Simulation summary

Formula	Space group	Case	Method	Result
WReS4 (tungsten rhenium sulfide)	-	two-dimensional crystal	LDA	mean distance to the nearest neighbour 2.377 Å; height between the outermost atoms 3.291 Å; lattice constant a 3.080 Å; lattice constant b 5.435 Å; mean distance from the W site to its 6 nearest neighbours 2.402 Å
InAlPAs	Pmm2	under uniaxial strain of +1% in the [001] direction, other dimensions fixed	PBEsol	mean distance to the nearest neighbour 2.459 Å; shortest distance from As to its first shell of neighbours 2.469 Å; longest distance from As to its first shell of neighbours 2.609 Å
Ba3Pb2O7 (barium lead oxide)	Fmmm	keeping the Ba3Ti2O7 lattice	PBEsol	mean distance to the nearest neighbour 2.162 Å; mean distance from the Pb site to its 6 nearest neighbours 2.038 Å
Mo4S2SeTe5	P3m1	under uniaxial strain of +2% in the [11-20] direction, other dimensions fixed	rev-vdW-DF2	mean distance to the nearest neighbour 2.600 Å; shortest distance from Se to its first shell of neighbours 2.551 Å; longest distance from Se to its first shell of neighbours 2.564 Å
Fe2Co3Pt3 intermetallic	P4mm	under uniaxial strain of +1% in the [100] direction, other dimensions fixed	PBEsol	mean distance to the nearest neighbour 2.516 Å; shortest distance from Fe to its first shell of neighbours 2.453 Å; longest distance from Fe to its first shell of neighbours 2.800 Å
MgVPCl	P4/mmm	on the lattice of MgVPBr	PBE	mean distance to the nearest neighbour 2.630 Å; mean distance from the Cl site to its 6 nearest neighbours 2.676 Å
Sc2AlN3 (scandium aluminum nitride)	P3m1	keeping the Ga2AlN3 lattice	PBEsol	mean distance to the nearest neighbour 1.899 Å; mean distance from the Sc site to its 4 nearest neighbours 1.966 Å
gallium monotelluride	-	two-dimensional crystal, in-plane εxx = εyy = +1%	PBEsol	mean distance to the nearest neighbour 2.550 Å; height between the outermost atoms 5.402 Å; shortest distance from Ga to its first shell of neighbours 2.430 Å; longest distance from Ga to its first shell of neighbours 2.688 Å
TiMoSe4 (titanium molybdenum selenide)	P-6m2	[0001]–[11-20] shear strain: +1.5%	PBE+D3(BJ)	mean distance to the nearest neighbour 2.537 Å; shortest distance from Ti to its first shell of neighbours 2.533 Å; longest distance from Ti to its first shell of neighbours 2.543 Å
LiSe2O2Cl	Imm2	keeping the LiS2O2Cl lattice	PBE+D3(BJ)	mean distance to the nearest neighbour 1.828 Å; mean distance from the Se site to its first shell of neighbours 2.188 Å
In4PAsSb2	R3m	+3% shear strain between [1-100] and [0001]	PBEsol	mean distance to the nearest neighbour 2.666 Å; shortest distance from P to its first shell of neighbours 2.544 Å; longest distance from P to its first shell of neighbours 2.651 Å
WTi2ZrN4	P2/m	on the lattice of CrTi2ZrN4	PBEsol	mean distance to the nearest neighbour 2.102 Å; mean distance from the W site to its 6 nearest neighbours 2.169 Å
strontium nitride chloride	R-3m	-4.5% biaxial strain parallel to (0001), zero out-of-plane strain	PBE	mean distance to the nearest neighbour 2.685 Å; shortest distance from N to its first shell of neighbours 2.555 Å; longest distance from N to its first shell of neighbours 2.555 Å
CaMnSnO4	Imma	+3% uniaxial strain along [100], other dimensions held	PBE	mean distance to the nearest neighbour 2.154 Å; shortest distance from Mn to its first shell of neighbours 2.209 Å; longest distance from Mn to its first shell of neighbours 2.341 Å
Ga4N (gallium nitride)	Pm-3m	keeping the Fe4N lattice	PBEsol	mean distance to the nearest neighbour 2.003 Å; mean distance from the Ga site to its first shell of neighbours 2.361 Å
51R-SiC	R3m	+4.5% biaxial strain in the (0001) plane, other dimensions held	PBE	mean distance to the nearest neighbour 1.916 Å; shortest distance from Si to its first shell of neighbours 1.912 Å; longest distance from Si to its first shell of neighbours 1.968 Å